the gas-phase dissociative electron attachment e⁻ + (CF3)2C=CH2 → CF3CCH2 + CF3⁻, parent molecule: hexafluoroisobutene by r²SCAN-D4//ωB97X-D3(BJ) (remark: not checked against measurements) → thermochemical threshold Eth(0 K) 2.65 eV
bare MgO(100), surface Mg atom (bonded to 5 O, and to W of the adsorbate; level with the adsorbate-free surface's top heavy atom) beside intact adsorbed W(CO)6, coverage 0.71 per nm² by r²SCAN on r²SCAN+rVV10 geometries → ground-state partial charge on Mg from Bader analysis 1.67 e, Bader charge of Mg with the core hole (hole charge included) 2.24 e